Computed values

- Tb2BiO2 [I4/mmm], -1.5% biaxial strain in the (100) plane: WC magnetic moment 2.4 μB/atom
- PbBiFeTiO6 [Imm2], +1% biaxial strain in the (001) plane: DFT-PBEsol magnetic moment 0.5 μB/atom
- CrI2 [P21], +4.5% biaxial strain in the (010) plane: vdW-DF-C09 magnetic moment 0.0 μB/atom
- cesium manganese nickel fluoride (Cs4Mn3NiF12) [R-3m]: DFT (r2SCAN) magnetic moment 0.3 μB/atom
- chromium fluoride (CrF2) [P2_1/c], +2.4% biaxial strain parallel to (100), zero out-of-plane strain: r2SCAN0 magnetic moment 1.3 μB/atom
- indium manganese oxide (InMn7O12) [C2/m]: PBE+U magnetic moment 1.4 μB/atom
- yttrium vanadium oxide (YVO3) [Pnma], initial space group P21/c: DFT (r2SCAN) magnetic moment 0.4 μB/atom
- olivine MnLiPO4, -3% strain applied along the [001] axis: DFT (r2SCAN) (remark: not the ground state) magnetic moment 0.7 μB/atom
- Li4Fe3CoSe8 [R-3m]: DFT-PBEsol magnetic moment 0.2 μB/atom
- Ag2ZnTiO4 [P-3m1]: DFT-PBEsol magnetic moment 0.1 μB/atom
- Mn-Fe-Pd compound MnFe2Pd3 [P2/m]: DFT-PBE magnetic moment 1.8 μB/atom
- Co-Fe compound CoFe [Pm-3m]: DFT-PBEsol magnetic moment 2.2 μB/atom; vs experiment: saturation moment per atom = 2.35 μB (CuZn type, 0 K, ordered state)
- titanium niobium oxide (TiNbO4) [P-4m2], in the ScNbO4 lattice: DFT-PBEsol magnetic moment 0.1 μB/atom
- barium iron niobium oxide (Ba2FeNbO6) [P4/mmm], biaxially strained by +2% in the (001) plane: PW91 magnetic moment 0.4 μB/atom
- CoPd [C2/m]: DFT-PBEsol magnetic moment 1.1 μB/atom; vs experiment: CoPd (phase not stated): saturation moment per atom = 1.16 μB
- full-Heusler Co2MnSb: DFT-PBEsol magnetic moment 1.5 μB/atom
- LiFeNbO4 [Imma], +1.2% uniaxial strain along [100]: DFT (LDA) magnetic moment 0.6 μB/atom
- cesium gadolinium tungsten oxide (CsGdW2O8) [C2/c]: PBE+U magnetic moment 0.6 μB/atom
- GdRbSiSe4 [P2_12_12_1]: PBE+U magnetic moment 1.0 μB/atom
- Gd2AuSn4 [P-4m2]: DFT-PBE magnetic moment 2.0 μB/atom
- Nb-Ni-Co compound NbNiCo2 [P4/mmm]: DFT (r2SCAN) magnetic moment 0.2 μB/atom
- Pd2FeCo [Pmm2]: RPBE magnetic moment 1.4 μB/atom
- Co6OF11 [Amm2]: PBE+U magnetic moment 0.1 μB/atom
- TiTaCo6 [P4/mmm], +1.5% biaxial strain in the (100) plane: DFT-PBE magnetic moment 0.6 μB/atom
- α-Co [P6_3/mmc], +2.4% biaxial strain parallel to (0001), zero out-of-plane strain: DFT-PBEsol magnetic moment 1.6 μB/atom; vs experiment: unstrained Co (P63/mmc): saturation moment per atom = 1.7 μB (0 K)
- vanadium chloride (VCl3), ultrathin sheet, in-plane εxx = εyy = +2.4%: DFT (r2SCAN) magnetic moment 0.5 μB/atom
- rhodium cobalt nickel boride (Rh5CoNiB3) [Cm]: DFT-PBE magnetic moment 0.2 μB/atom
- Gd-Ni-Sn compound Gd3NiSn2 [Pnma]: PBE+U magnetic moment 3.7 μB/atom
- CoFeCrScO6 [R3]: DFT (r2SCAN) magnetic moment 0.8 μB/atom
- As2FeAlS6 [R3m]: DFT (LDA) magnetic moment 0.2 μB/atom
- Fe-Co compound Fe5Co3 [Im-3m], biaxially strained by +1.6% in the (001) plane: DFT-PBEsol magnetic moment 2.3 μB/atom
- Os-Fe-Sn compound Os2FeSn [Fm-3m]: DFT-PBEsol magnetic moment 1.0 μB/atom